Computed values

Formula; Space group; Case; Theory; Os Mössbauer isomer shift with respect to the ¹⁸⁹Ir source [mm/s]; Mössbauer quadrupole coupling of osmium [mm/s]; V_zz(Os) [×10²¹ V/m²]; Asymmetry parameter of the electric field gradient at Os
CeOsSi; P4/nmm; 189Os Mössbauer parameters; r²SCAN; -0.18; 7.20; 10.1; 0.00
LaOsGeSi; P21/m; 189Os Mössbauer spectrum; r²SCAN; 0.04; -7.48; -10.5; 0.62